Task: estimate the r2SCAN on HSE06 geometries result for C_O–C_O in alpha-Al2O3 (charge -1, spin 1/2, about C1 symmetry, nucleus: Al with 5 O at 1.87 to 2.05 Å and 1 C at 1.92 Å, 2.76 Å from the atom with the most spin) (remark: the isotropic part lacks core polarization).
Answer: ²⁷Al Fermi contact coupling A_iso 175 MHz and ²⁷Al anisotropic hyperfine constant b (A∥ = a + 2b) 8.78 MHz